Simulation summary

At the GGA-PBEsol level, Ga on Sn's site in rutile SnO2 (P42/mnm) (charge +1) shows a distance from Ga to O (the 2 nearest O) of 1.87 Å, a stretching force constant between Ga and O (the 2 nearest O) of 9.8 eV/Å², a distance from Ga to O (the 3rd nearest O) of 1.98 Å, a stretching force constant between Ga and O (the 3rd nearest O) of 3.7 eV/Å², a distance from Ga to O (the 4th nearest O) of 1.98 Å and a stretching force constant between Ga and O (the 4th nearest O) of 6.0 eV/Å².